{"compound": "SrCaGe", "space_group": "P-62m", "system": "(10-10) surface plane, 13.9 Å slab", "method": "PET-MAD-S 1.6 (machine-learned potential)", "surface energy γ [J m⁻²]": 0.74}